Simulation summary

compound & symmetry & functional & cell volume per atom [Å³ per atom] \\
\hline
ordered In$_{0.75}$Ga$_{0.25}$Sb$_{0.75}$As$_{0.25}$ & Pm, #6 & PBEsol & 33 \\